We ran r2SCAN+U on CuO in P6222 and found that its calculated Kane energy EP of the lowest direct interband transition is 0.05 eV, its calculated absorption onset relative to the band gap is 0.33 eV, its Δn at 589 nm is 0.640 and its refractive index n (λ = 589 nm) is 3.43. In experiments on CuO (C2/c), the refractive index is 2.63 (at 589 nm, 298 K). In experiments on CuO (tenorite, C2/c), the size of the birefringence is 0.54 (single crystal).